Q: What does GGA-PBEsol give for Co4AgTi5 in P4/mmm (remark: without LO-TO splitting)?
A: The highest phonon wavenumber at q = 0 (without LO–TO splitting) is 308 cm^-1.

Task: estimate the PET-OMat-S (machine-learned potential) result for RuAg4Cu5 in P3m1, no. 156.
Answer: E_f 0.18 eV/atom

Q: What does r²SCAN give for Fr2AsOF5 in I4mm, no. 107 (under uniaxial strain of -1.6% in the [110] direction)?
A: The CBM effective mass is 0.66 m_0.

Q: What does r2SCAN+SOC give for In4GaP5 in I-4?
A: The volume is 24.5 Å³ per atom.